First-principles data

PBEsol run on otherwise hydrogen-covered silicon (110) face, band of the Ge-H stretch of GeH3 bonded to Ge (one mode per cell) at the reacting site after the step Ge2H6(g) → GeH3* + GeH3* (at two bonded surface atoms (bare Si and bare Ge)), cell covering 1.3 square nanometres (remark: not checked against measurements; the product may have lower forms) finished: infrared intensity (per cell, field normal to the surface) = 1.6 km/mol